{"formula": "silicon", "sg": "Fd-3m", "case": "substitutional V on the Si site at a perfect screw dislocation, Burgers vector 1/2⟨110⟩, line along ⟨110⟩, core structure: glide set, reconstructed with a double period, one defect per 15.4 Å of line", "xc": "r²SCAN", "distance from V to its nearest atom (at the core, charge -1) [Å]": 2.35, "Löwdin charge of V (at the core, charge -1) [e]": 0.69, "Hirshfeld moment of V (at the core, charge -1) [μB]": 1.80, "distance of its best site from the core's centre (charge -1) [Å]": 0.7, "excess Voronoi volume of its best site in the clean core (charge -1) [%]": 4.5}
{"formula": "(0001)-oriented wurtzite-phase ZnO, surface-hydroxylated to 5.6 bridging OH groups/nm²", "case": "surface Zn atom (bonded to 4 O; 1.3 Å below the adsorbate-free surface's top heavy atom; one of 2 alike) beside intact adsorbed H2O, surface concentration Γ = 0.92 nm⁻²", "xc": "HSE06 ΔSCF on r²SCAN+rVV10 geometries", "remark": "the slab has an unscreened polarization field; the slab's own field lowers the top's lines by roughly 0.2 eV against the substrate's; a bond of the surface opens", "core-level Zn 2p3/2 binding-energy shift (relative to the substrate's own line) [eV]": 0.50}
{"formula": "zinc-blende ZnSe", "case": "Li–In complex (LiZn–InZn), charge 0, Cs symmetry, local vibrational mode: the highest of 3", "xc": "PBEsol at r²SCAN's lattice", "harmonic wavenumber (64-site cell, one k-point) [cm-1]": 400}
{"formula": "amorphous mixed oxide of indium, gallium and zinc in the atomic proportions 2:3:1", "case": "O atom (bonded to 1 In, 1 Ga and 1 Zn; 3.12 Å from the defect) at an O vacancy (charge 0; the missing O was bonded to 1 In and 2 Ga; nearest metals Ga at 1.6 Å, In at 1.7 Å, Ga at 2.8 Å, Ga at 3.2 Å and Ga at 3.6 Å)", "xc": "HSE06 on r²SCAN geometries", "remark": "such values missed their lab check; a learned potential made the glass; includes a lasting rearrangement of the glass", "quadrupole coupling C_Q of ¹⁷O [MHz]": 5.36}
{"formula": "a single Si adatom on Cu(110)", "xc": "transition-state theory on PBEsol with r²SCAN+rVV10's prefactor", "remark": "the same calculation in r2SCAN+rVV10 missed its lab check on barriers", "rate per path of hopping in the second easiest direction (25 °C) [s⁻¹]": 9.4e-16, "rate per path of hopping in the second easiest direction (100 °C) [s⁻¹]": 3.5e-10, "rate per path of hopping in the second easiest direction (250 °C) [s⁻¹]": 0.00078, "rate per path of hopping in the second easiest direction (400 °C) [s⁻¹]": 2.6}
{"formula": "SiMe2(NMe2)2 adsorbed on aminated monoclinic HfO2(001), with 3.8 bridging NH2 and 3.8 bridging OH per nm²", "case": "adsorbed as the whole molecule, 0.95 per square nanometre", "xc": "ωB97M-V//r²SCAN+rVV10", "remark": "not checked against measurements; the surface is metastable, as it has a lower form", "adsorption energy (negative if bound) [eV]": -0.89}
{"formula": "amorphous mixed oxide of indium, gallium and zinc in the atomic proportions 2:1:3", "case": "Zn atom (bonded to 4 O at 1.90 to 2.05 Å), melt-quench model no. 7, without defects", "xc": "r²SCAN with semicore states", "remark": "such values missed their lab check; a learned potential made the glass", "quadrupole coupling C_Q of ⁶⁷Zn [MHz]": -19.8}
{"formula": "initially bare Si-Co-Si-trilayer-terminated CoSi2(111) after adsorption of 3.6 S per nm²", "case": "lateral cell area of 1.10 nm²", "xc": "r²SCAN+rVV10", "remark": "a rebuilt layer, which a real surface needn't reach; from a provisional projection", "mean S-Si ICOHP (added S bonded to 2 Si) [eV]": -6.03, "mean S-Si bond order ICOBI (added S bonded to 2 Si)": 0.87}
{"formula": "RhSi", "sg": "Pnma", "case": "K migration by the vacancy mechanism, on Si's site, paired with a vacancy of Si, axes b < a < c, rich limits set by the pure elements or spontaneous vacancies, ignoring other compounds", "xc": "r²SCAN", "remark": "this method missed its lab check; diffusion in real samples may be far faster", "activation energy of diffusion with equilibrium vacancies (Rh-rich) [eV]": 2.00, "activation energy of diffusion with equilibrium vacancies (Si-rich) [eV]": 3.69}
{"formula": "SiO2/4H-SiC structure (polar faces) after nitridation", "case": "Si atom (bonded to 1 H at 1.48 Å and 3 C at 1.87 to 1.90 Å; bonded to the added H; 0.7 Å into the 4H-SiC from the interface at the Si face (0001) of 4H-SiC) at an O vacancy with added 2 H (charge 0; 1.3 Å into the amorphous SiO2 from the interface at the Si face (0001) of 4H-SiC) in a stack", "xc": "HSE06", "remark": "one small model of the interface", "intrinsic-atomic-orbital (IAO) charge of Si (ground state) [e]": 0.90}
{"formula": "iridium monosilicide", "sg": "Pnma", "case": "I interstitial defect (I_i), alternative low-energy site, I kicks out a host Si atom and occupies its site, coordinated by 6 Ir and 2 Si, 0.12 Å from the nearest ideal Si position, with host Si displaced off-lattice", "xc": "r²SCAN", "vibrational energy ħω of I in the fixed host (lowest of three modes) [meV]": 19, "vibrational energy ħω of I in the fixed host (middle of three modes) [meV]": 23, "vibrational energy ħω of I in the fixed host (highest of three modes) [meV]": 24}
{"formula": "amorphous mixed oxide of indium, gallium and zinc in the atomic proportions 3:2:1", "case": "O atom (bonded to 3 In and 1 Ga at 1.86 to 2.40 Å), melt-quench model no. 5, without defects", "xc": "LAK on r²SCAN geometries", "remark": "such values missed their lab check; a learned potential made the glass", "quadrupole coupling C_Q of ¹⁷O [MHz]": 2.37}
{"formula": "bare Ir(111)", "case": "band of the bend of CH bonded to two C and Pt (mixed with the C-C stretch of CH bonded to two C and Pt; the highest in wavenumber of 4 such; one mode per cell) at the reacting site after the step Pt(MeCp)Me3 → Pt(MeCp)Me2* + Me*, 1.0 nm² cell", "xc": "rev-vdW-DF2", "remark": "such values missed their lab check in r2SCAN+rVV10; other bonds also changed, which the equation doesn't show; the product may have lower forms", "harmonic wavenumber [cm-1]": 1329}
{"formula": "Pca2_1 ZrO2 (111) slab in vacuum (6 cation layers)", "case": "polar axis c, 1 OH⁻ on the positive face and 1 H⁺ on the negative face, with 2 Y for Zr and 1 O vacancy per 46 Å² cell, dopants in the middle layers", "xc": "r²SCAN on r²SCAN+rVV10 geometries", "remark": "not checked against measurements", "solution energy (taking up bixbyite Y2O3 and giving off monoclinic ZrO2) [eV per Y]": 0.232}
{"formula": "α-cristobalite SiO2(101) surface with 4.9 single silanol groups per nm²", "case": "O atom (in a molecule with no bond to the surface; bonded to H and C; accepting an H bond from O, donating an H bond to O; one of 2 alike) of intact adsorbed ethylene glycol, surface concentration Γ = 0.61 nm⁻²", "xc": "r²SCAN ΔSCF on r²SCAN+rVV10 geometries", "remark": "not checked against measurements", "core-level O 1s binding-energy shift (relative to O bonded to H and C in gaseous glycol, a mean over 2 such atoms) [eV]": 0.13, "initial-state part of the O 1s shift (relative to O bonded to H and C in gaseous glycol, a mean over 2 such atoms) [eV]": 1.15, "final-state (screening) part of the O 1s shift (relative to O bonded to H and C in gaseous glycol, a mean over 2 such atoms) [eV]": -1.02}
{"formula": "the aqueous oxidation of the Si-Si bond of SiF3-Si(GeH3)3 (a cluster model of SiGe) by HO2⁻", "case": "3 further explicit waters, etchant at 1 mol/L, multistep oxidation", "xc": "PBE0-D3(BJ)/SMD//B3LYP-D4", "remark": "this method missed its lab check", "Gibbs energy of the reactant complex relative to the separated reactants (25 °C) [kJ/mol]": 23.9, "Gibbs energy of the intermediate relative to the separated reactants (adduct, 25 °C) [kJ/mol]": -48.7, "Gibbs energy of the second transition state relative to the separated reactants (Si-O forms, Si-Si breaks, O-O breaks and H transfer, 25 °C) [kJ/mol]": -26.9, "Gibbs energy of the product complex relative to the separated reactants (25 °C) [kJ/mol]": -545.9}
{"formula": "rhenium", "sg": "P6_3/mmc", "case": "[10-10] tensile deformation with full transverse and shear relaxation", "xc": "GGA-PBEsol", "remark": "not checked against measurements; in r2SCAN the structure is unstable, or nearly so, even before it's strained; earlier instabilities weren't tested", "engineering tensile strain at the peak stress [%]": 22.5}
{"formula": "perovskite BaTiO3 with 4 Sr for Ba and 4 Zr for Ti in 8 formula units", "case": "one quasi-random cell, stress-free, space group P1", "xc": "DD-PBE0 on r²SCAN+rVV10 geometries", "remark": "not checked against measurements", "theoretical band gap [eV]": 4.38}
{"formula": "(110) MgF2", "case": "reaction Mg(NH2)2* → Mg vacancy + Mg(NH2)2(g) at a top Mg atom (originally bonded to 5 F), lateral cell area of 1.58 nm²", "xc": "rev-vdW-DF2//r²SCAN+rVV10", "remark": "not checked against measurements; a state may be metastable", "desorption energy of the etch product [eV]": 4.48}
{"formula": "molybdenum", "sg": "Im-3m", "case": "ordered Li-for-Mo substitution (1 per 16 Mo sites), Mo15Li cell in Pm-3m, no net charge, uniaxial-stress tension in [100], other stress components zero", "xc": "r²SCAN", "transverse strain (perpendicular to the load and to [010], at 13.9% tensile strain) [%]": -3.8, "transverse strain (perpendicular to the load and to [010], at 15% tensile strain) [%]": -4.2, "transverse strain (perpendicular to the load and to [010], at 16.2% tensile strain) [%]": -4.7, "transverse strain (perpendicular to the load and to [010], at 17.5% tensile strain) [%]": -5.3}
{"formula": "amorphous gallium zinc oxide with an atomic Ga:Zn ratio of 1:1", "case": "Ga atom (bonded to 4 O; 3.96 Å from the defect) at an O vacancy (charge 0; the missing O was bonded to 2 Ga and 1 Zn; nearest metals Ga at 1.5 Å, Ga at 1.7 Å, Zn at 2.5 Å, Ga at 3.5 Å and Ga at 3.8 Å)", "xc": "r²SCAN", "remark": "not checked against measurements; a learned potential made the glass; with the core hole its sign may differ", "initial-state Ga 1s binding-energy shift (relative to its element's mean in the defect-free film) [eV]": 0.14, "initial-state Ga 1s binding-energy shift (relative to the same atom without the defect) [eV]": 0.02}
{"formula": "monoclinic ZrO2 (P21/c) alloyed with Si and Sn at 3.12% and 3.12% of the metal sites, respectively", "case": "fully relaxed, single Zr30SiSnO64 SQS", "xc": "LDA", "mean static permittivity (at fixed strain)": 18.9, "lowest principal static permittivity (at fixed strain)": 15.8, "middle principal static permittivity (at fixed strain)": 19.4, "highest principal static permittivity (at fixed strain)": 21.4}
{"formula": "added yttrium atom in sp²-hybridized amorphous BN", "case": "charge +1, Fermi level at the gap centre, ⟨lowest-energy site⟩ averaged over the simulation cells", "xc": "PBEsol on r²SCAN geometries", "remark": "not checked against measurements; the glass is a bond-switching model; the glass settled further in some cells", "solution energy (against bulk Y) [eV]": -2.21, "solution energy (against a free Y atom) [eV]": -6.82}
{"formula": "amorphous mixed oxide of indium, gallium and zinc in the atomic proportions 4:1:1", "case": "O atom (neighbours Zn at 1.98 Å (which has 4 O), In at 2.05 Å (6 O), In at 2.13 Å (5 O)), quenched structure 5, no defects, broadening of 1 eV, energy axis shifted so the ZnO peak matches experiment", "xc": "r²SCAN with a full core hole", "remark": "not checked against measurements; a learned potential made the glass", "peak cross-section of the O K-edge absorption (1st of 3 peaks) [Mb]": 0.87, "peak cross-section of the O K-edge absorption (2nd of 3 peaks) [Mb]": 0.81, "peak cross-section of the O K-edge absorption (3rd of 3 peaks) [Mb]": 0.44}
{"formula": "subsurface interstitial Si under the N-terminated ε-TaN(10-11) surface", "case": "1.2 Si atoms/nm², most stable site 2.15 to 4.3 Å deep", "xc": "rev-vdW-DF2", "remark": "a host atom moved far off its site; metastable, as a structure with a displaced host atom lies over 1 eV lower", "largest displacement of a host atom [Å]": 1.37, "strain energy of the host lattice [eV]": 6.66}
{"formula": "amorphous indium gallium oxide with an atomic In:Ga ratio of 1:1", "case": "O atom (neighbours Ga at 1.83 Å (which has 4 O), In at 2.03 Å (5 O), In at 2.24 Å (6 O)), quenched structure 5, no defects, broadening of 1 eV, energy axis shifted so the ZnO peak matches experiment", "xc": "LAK with a full core hole on r²SCAN geometries", "remark": "not checked against measurements; a learned potential made the glass", "peak cross-section of the O K-edge absorption (1st of 2 peaks) [Mb]": 1.15, "peak cross-section of the O K-edge absorption (2nd of 2 peaks) [Mb]": 0.44}
{"formula": "amorphous mixed oxide of indium, gallium and zinc in the atomic proportions 1:1:4", "case": "In atom (bonded to 5 O; 3.29 Å from the defect) at interstitial H (charge -1; as H on metal; nearest metals Zn at 1.7 Å, In at 2.0 Å, Zn at 2.8 Å, In at 3.3 Å and Zn at 3.4 Å)", "xc": "r²SCAN", "remark": "not checked against measurements; a learned potential made the glass; usually not the lowest form at this charge; without the cell's charged background, about 0.2 eV higher per unit of positive charge; with the core hole its sign may differ", "initial-state In 1s binding-energy shift (relative to its element's mean in the defect-free film) [eV]": 0.21, "initial-state In 1s binding-energy shift (relative to the same atom without the defect) [eV]": -0.07}
{"formula": "single adsorbed nickel atom on (111)-oriented gold strained 3% in biaxial tension", "xc": "GGA-PBEsol", "remark": "the same calculation in r2SCAN+rVV10 missed its lab check on metal adatoms; functionals disagree on its spin", "adsorption energy from the free atom (negative if bound) [eV]": -3.704}
{"formula": "wurtzite GaN doped with Ca on 18.8% of cation sites and charge-compensated by vacancies on 6.25% of the N sites", "case": "fully relaxed, single Ga39Ca9N45 SQS", "xc": "r²SCAN+rVV10", "remark": "not checked against measurements", "lattice constant a [Å]": 3.278, "lattice constant c [Å]": 5.277}
{"formula": "NH3 on Cl-precovered Ru(0001) (6.9 Cl/nm²)", "case": "simulation cell of 1.02 nm² in the surface plane", "xc": "r²SCAN+rVV10//rev-vdW-DF2", "remark": "the same calculation in rev-vdW-DF2 missed its lab check on clean surfaces", "adsorption energy (negative if bound) [eV]": -1.27, "change in adsorption energy from the clean surface (positive if weaker) [eV]": 0.03}
{"formula": "Ti2CN", "sg": "I4_1/amd", "case": "Ti-site Zr (ZrTi), alloy with an ordered atomic arrangement", "xc": "optB86b-vdW on r²SCAN geometries", "remark": "not checked against measurements", "solution energy (against bulk Zr and bulk Ti) [eV]": 0.56}
{"formula": "splitting of CCHCHC* into CHCHC* + C* on Si-terminated MoSi2(10-11) (hexagonal phase)", "xc": "optB88-vdW//rev-vdW-DF2", "remark": "the same calculation in rev-vdW-DF2 missed its lab check", "activation barrier from the adsorbed reactant [eV]": 1.51}